We ran ωB97M-V//ωB97X-D3(BJ) on the gas-phase dissociative electron attachment e⁻ + (SiH2O)3 → H5O3Si3⁻ (SMILES O1[SiH]O[SiH2]O[SiH2]1) + H (parent molecule: cyclotrisiloxane) (remark: not checked against measurements) and found that its 0 K thermochemical limit for the reaction is 2.20 eV.
We ran HSE06 ΔSCF on r2SCAN+rVV10 geometries on a surface O atom (bonded to Si, and to B of the adsorbate; 0.3 Å below the adsorbate-free surface's top heavy atom) beside the adsorbed product of the step O-H* + B2H6 → O-B2H5* + H2 on α-cristobalite SiO₂ (101) with silanol number αOH = 4.9 nm⁻² (single silanols) (areal coverage of 0.61 per square nanometer) (remark: its lab check passed, but had no case like this; the product may have lower forms) and found that its O 1s core ionization energy (relative to the vacuum level of the surface with no adsorbate, calibrated using one experimental peak) is 538.10 eV and its ΔEB(O 1s) relative to the substrate line is 0.15 eV.
We ran HSE06 on r2SCAN geometries on an O atom (bonded to 2 In and 1 Ga; 2.96 Å from the defect) at an O vacancy (charge 0; the missing O was bonded to 3 In and 1 Ga; nearest metals In at 1.3 Å, Ga at 2.0 Å, In at 2.4 Å, In at 2.5 Å and Zn at 3.1 Å) in amorphous indium gallium zinc oxide with an atomic ratio of In:Ga:Zn = 1:2:1 (remark: such values missed their lab check; a learned potential made the glass) and found that its ¹⁷O QCC (C_Q) is 6.00 MHz.
When Zn+Zr co-substituted GaN in the zinc blende structure (cation site fractions: Zn 25%, Zr 25%) (stress-free, Ga₂₄Zn₁₂Zr₁₂N₄₈ SQS supercell, one configuration) is calculated with HSE06 on r2SCAN+rVV10 geometries (remark: this method missed its lab check), the calculated electronic band gap (counting any defect levels) is 2.40 eV.